First-principles data

compound; space group; system; theory; remark; formation energy E_f [eV]
tetragonal Pt-Cu-Zn compound PtCu6Zn; P4/mmm, tetragonal; V_{Zn}^{0} center, relative to the pure elements, supercell of 32 atoms; HSE; doubtful: it includes the strain energy of another functional's geometry; 1.41
Ta3CSe3; -; neutral Ta vacancy in a sheet, 28-atom cell, from the pure elements; r2SCAN+D3(BJ); -; 3.79
Ti6InBi; Pm-3; neutral Bi vacancy, 32-atom cell, from the pure elements; DFT-LDA; doubtful: it includes the strain energy of another functional's geometry; 4.16
monoclinic indium gallium phosphide (InGa2P3); C2, monoclinic; In_{Ga}^{0} center (site 2 of 2), relative to the pure elements, supercell of 36 atoms; r²SCAN; -; 0.40
monoclinic potassium yttrium copper selenide (K2Y4Cu4Se9); C2/m, monoclinic; V_{Cu}^{0} center (5-fold site), relative to the pure elements, supercell of 38 atoms; GGA-PBEsol; doubtful: it relaxed to a cell whose proportions differ from the given one's by over 8%; 0.40
orthorhombic Y-Pt-Cu compound Y2Pt5Cu5; Pmmm, orthorhombic; V_{Pt}^{0} center (next to 4 Cu, 5 Pt and 3 Y), relative to the pure elements, supercell of 24 atoms; PET-OMat-S (machine-learned potential); -; 1.51
rhombohedral Cd8SeTe7; R3m, rhombohedral; V_{Te}^{0} center (site 7 of 7), relative to the pure elements, supercell of 48 atoms; HSE; -; 2.96
cubic Sr-Ca-Pt compound SrCa3Pt; Pm-3m, cubic; V_{Sr}^{0} center, relative to the pure elements, supercell of 40 atoms; GGA-PBEsol; -; 0.91